First-principles data

According to r²SCAN+U+rVV10, In2VCl2F2 in C2/m has a mean Bader basin volume (In) of 27.4 Å³, a mean Bader basin volume (V) of 10.7 Å³, a mean Bader basin volume (Cl) of 28.3 Å³ and a mean Bader basin volume (F) of 13.1 Å³.
According to r²SCAN+rVV10, Li2ScPuTe4 in #10 has a band centre from the valence band top (filled shells, Te 5s) of -10.79 eV, an electrons per atom (filled shells, Te 5p) of 4.7 and a band centre from the valence band top (filled shells, Te 5p) of -2.40 eV.
According to DFT-r2SCAN, cubic neodymia has a mean Bader charge (Nd) of 2.16 e and a mean Bader charge (O) of -1.44 e.
According to DFT-r2SCAN, Pd3Ag4Au2 in #12 has a states at the Fermi level per eV per atom of its element (Pd 4d) of 0.27, a states at the Fermi level per eV per atom of its element (Ag 4d) of 0.038 and a states at the Fermi level per eV per atom of its element (Au 5d) of 0.073.
According to DFT-r2SCAN, Zr2VNi in P4/mmm has a quadrupole coupling size (V) of 4.00 MHz, a highest NQR line (V) of 0.857 MHz, a field gradient Vzz (Ni) of -2.10 ×10²¹ V/m², a field gradient's asymmetry (Ni) of 0.00, a quadrupole coupling size (Ni) of 8.22 MHz and a highest NQR line (Ni) of 4.11 MHz.
At the r²SCAN shifted to the HSE06 gap level, In2Ga3P3S3 in Pmm2 shows a refractive index at 589 nm (along a) of 2.84, a refractive index at 589 nm (along b) of 2.85 and a refractive index at 589 nm (along c) of 2.85.
According to r²SCAN+U, NaPuMo2O8 in I-4 has a site moments (Pu) of 4.46 μB.
According to DFT-r2SCAN, Ca3Ni6Cu2Al in #166 has an electrons per atom (filled shells, Ni 3d) of 9.0, a band centre from the Fermi level (filled shells, Ni 3d) of -1.58 eV, an electrons per atom (filled shells, Cu 3d) of 9.8, a band centre from the Fermi level (filled shells, Cu 3d) of -3.04 eV, an electrons per atom (filled shells, Al 3p) of 2.7 and a band centre from the Fermi level (filled shells, Al 3p) of -2.88 eV.
At the r²SCAN+rVV10 shifted to the HSE06 gap level, CaPb2Br6 in R-3m shows an onset of direct absorption at 1 per μm of 3.86 eV, a computed onset above band gap of 0.34 eV, an onset of direct absorption at 10 per μm of 4.32 eV, a direct absorption at 589 nm of 0.00 per μm and an efficiency of an ideal solar cell 0.5 μm thick by direct absorption of 0.6 %.
According to r²SCAN+rVV10, NaMgIn2Cl5 in #36 has an energy above hull of 62 meV/atom, a cohesive energy of 3.25 eV/atom and a density of 3.18 g/cm³.
At the r²SCAN+SOC level, CsV(SO4)2 in P-3 shows an orbital moments (spins along c, V) of -0.029 μB and an orbital moments (spins along a, V) of -0.036 μB.
According to r²SCAN+rVV10, N in R-3c has an electron effective mass of 3.90 m_e.
According to r²SCAN+rVV10, Ba4BiP in P4/mmm has a resistivity times mean free path along worst axis of 43.0 ×10⁻¹⁶ Ω m².
According to DFT-r2SCAN, NaRa2NpO6 in #225 has an electron density of states mass of 39 m_e, an effective density of conduction states at 300 K of 6e+21 per cm³, a distance to the next conduction band of 1.03 eV, a hole mass of 4.9 m_e, a hole density of states mass of 20 m_e and an effective density of valence states at 300 K of 2.2e+21 per cm³.
At the DFT-HSE06 level, Mg3Fe4V6O24 in #2 shows a computed least direct gap of 3.71 eV.
At the DFT-r2SCAN level, Mg2Zn3Sn in #194 shows an elastic constant (C11) of 132 GPa, an elastic constant (C12) of 41.5 GPa, an elastic constant (C13) of 33.3 GPa, an elastic constant (C33) of 62.2 GPa and an elastic constant (C44) of 16.3 GPa.